First-principles data

Within r2SCAN meta-GGA, In1 Pd6 Sm1 (I4/mmm) (remark: 4f moments left out) is found to have a magnetization M of 0.0 Bohr magnetons per atom.
Within HSE06 hybrid DFT, high-temperature BaSiO3 is found to have a magnetization M of 0.0 Bohr magnetons per atom.
Co1 Ge1 Te1 (P2_1/c) was studied in r2SCAN meta-GGA, where its magnetization M equals 0.0 Bohr magnetons per atom.
Within r2SCAN+U, Na1 O8 V2 W1 (P2) (remark: the magnetic order is undecided) is found to have a magnetization M of 0.1 Bohr magnetons per atom.